Calculated properties

orthorhombic dipalladium trioxide (space group Cmmm, no. 65), neutral C at an interstitial site (C_i), 30-atom cell, Pd-rich growth conditions; DFT (r2SCAN); formation energy: 1.81 eV
MgZnO2 (space group P2/m), neutral F interstitial, 32-atom cell, from the pure elements; BLYP (remark: doubtful: it includes the strain energy of another functional's geometry); formation energy: 3.12 eV
cubic MgRhNiIn (space group F-43m, no. 216), neutral H at an interstitial site (H_i), pure-element reservoirs, 32-atom supercell; DFT (PBEsol); formation energy: 0.15 eV
tetragonal RuIr2NiAl4 (space group P4mm, no. 99), neutral Ir vacancy (V_Ir) (8-fold site), pure-element reservoirs, 32-atom supercell; hybrid DFT (HSE06) (remark: doubtful: it includes the strain energy of another functional's geometry); formation energy: 2.62 eV